We ran r²SCAN ΔSCF on r²SCAN+rVV10 geometries on a C atom (bonded to 3 H and Al; C-Al 1.99 Å) of intact adsorbed AlMe2(OiPr) on hydroxylated m-ZrO2(-111) at a bridging OH coverage of 4.5 nm⁻² (surface concentration Γ = 0.75 nm⁻²) (remark: not checked against measurements; a bond of the surface opens) and found that its C 1s XPS chemical shift vs. gas-phase DMAI (its C bonded to 3 H and Al) is -1.48 eV, its initial-state part of the C 1s shift (relative to C bonded to 3 H and Al in gaseous AlMe2(OiPr)) is -0.10 eV and its screening contribution to the C 1s CLS vs. C bonded to 3 H and Al in gas-phase dimethylaluminum isopropoxide is -1.38 eV.